Calculated properties

When a surface Ta atom (bonded to 3 N, and to Cl and Hf of the adsorbate; 0.1 Å above the adsorbate-free surface's top heavy atom) beside reacted HfCl4 (split into Cl2Hf (on Ta) and 2 × Cl (on Ta)) on bare θ-TaN(0001), ending in Ta (coverage 1.12 per nm²) is calculated with r2SCAN+rVV10 (remark: the surface is metastable, as it has a lower form; other products may be lower), the shortest bond length Ta-N is 2.28 Å, the longest bond length Ta-N is 2.29 Å, the bond length Ta-Cl (to the adsorbate) is 2.70 Å and the bond length Ta-Hf (to the adsorbate) is 3.18 Å.